{"formula": "wurtzite ZnO", "sg": "P63mc", "case": "Re on Zn's site, charge +2, spin 3/2, about Cs symmetry, nucleus: Zn with 4 O at 1.92 to 2.09 Å, 3.06 Å from the atom with the most spin, mean of 2 alike", "xc": "HSE", "remark": "the isotropic part lacks core polarization", "⁶⁷Zn HFC tensor eigenvalue of least magnitude [MHz]": 7.46, "⁶⁷Zn principal hyperfine coupling constant (intermediate in magnitude) [MHz]": 7.54, "principal component of A(⁶⁷Zn) with the largest absolute value [MHz]": 8.13}